r2SCAN predicts that the C_Si substitutional defect near the SiO2-on-4H-SiC polar-face interfaces (model 3) (4.7 Å into the amorphous SiO2 from interface 1, the Si face, (0001), of 4H-SiC against SiO2, at a site bonded to 4 O) (remark: one site in one model; shallow levels aren't counted) has a charge state stable throughout the bandgap of 4H-SiC of 0.00 e.